{"compound": "FeNi4Zn3", "space_group": "No. 123", "method": "r²SCAN", "energy of the cheapest swap of two unlike atoms [eV]": 0.14}
{"compound": "HfNi5", "space_group": "No. 216", "method": "r²SCAN", "energy of the cheapest swap of two unlike atoms [eV]": 2.01}
{"compound": "NaLiS", "space_group": "No. 129", "method": "r²SCAN", "energy of the cheapest swap of two unlike atoms [eV]": 0.99}
{"compound": "BiAs3", "space_group": "No. 166", "method": "r²SCAN", "energy of the cheapest swap of two unlike atoms [eV]": 0.22}
{"compound": "CsMn2P2", "space_group": "No. 139", "method": "r²SCAN", "remark": "another defect is cheaper", "energy of the cheapest swap of two unlike atoms [eV]": 5.03}
{"compound": "Y3TlN", "space_group": "Pm-3m", "method": "r²SCAN", "energy of the cheapest swap of two unlike atoms [eV]": 5.69}
{"compound": "Ru3Ge", "space_group": "No. 123", "method": "r²SCAN", "energy of the cheapest swap of two unlike atoms [eV]": -0.45}
{"compound": "Ge3Te4", "space_group": "No. 166", "method": "r2SCAN+rVV10", "energy of the cheapest swap of two unlike atoms [eV]": 1.04}